Simulation summary

We ran LDA on C6H4F8N2O6 [P-1] (-1.5% strain applied along the [100] axis) and found that its calculated band gap is 4.2 eV.

We ran HSE06+D3 on IrAsO2F6 [Cmmm] and found that its average volume per atom is 14 Å^3/atom.

When an isolated sheet of TiSSe (+2% in-plane uniaxial strain perpendicular to the shortest lattice vector) is calculated with GFN1-xTB (tight binding), the lowest zone-center optical phonon frequency (negative if imaginary) is 143.4 cm⁻¹.

When ZrTi2VC4 [C2/m] (-3.6% isotropic strain within the (001) plane) is calculated with PBEsol (remark: doubtful: the average over energy may be far from the value at the Fermi level itself, and can even change the other way), the electronic DOS in a window of about ±0.2 eV centered on the Fermi energy is 0.281 states/eV per atom.

We ran HSE03 on TiVO4 [Pmc21] and found that its maximum spin magnetic moment on a single atom is 1.038 μ_B.

We ran HSE06 on Li7Cu [Fmmm] (lattice fixed to that of Au7Cu) and found that its bulk modulus K is 21 GPa.

We ran MACE-MPA-0 (machine-learned potential) on Ti2Rh4Ni2B [I4/mmm] (uniaxial strain ∥ [110]: +2%, transverse dimensions constant) and found that its elastic strain energy is 5.577 meV/atom and its uniaxial stress σ (positive in tension) is 6.708 GPa.

We ran r2SCAN on BaAu2VSe4 [I222] (nonmagnetic calculation) (remark: doubtful: it includes the strain energy of another functional's geometry) and found that its energy relative to the ferromagnetically initialized configuration is 412.4 meV per V atom.

When FeIn2S4 (iron indium sulfide) [I-4] (-0.5% isotropic strain within the (110) plane) is calculated with vdW-DF2, the net magnetic moment μ is 0.6 Bohr magnetons per atom.

When In5AlAs4Sb2 [Pmm2] (under +5.4% shear between [010] and [100]) is calculated with M11, the calculated band gap is 4.3 eV.

We ran PBEsol on YbZnSbF [P4/nmm] (lattice fixed to that of EuZnSbF) and found that its absorption edge at α = 10 μm⁻¹ is 1.916 eV, its optical reflectivity at a wavelength of 589 nm is 45.22 %, its index of refraction n for 589 nm light is 4.886, its extinction coefficient κ (λ = 589 nm) is 1.014, its index of refraction n for 193 nm light is 0.641 and its extinction coefficient κ (λ = 193 nm) is 1.770.

We ran r2SCAN on C4H6N2O2Ge [Pmmn] and found that its calculated smallest direct gap is 5.672 eV.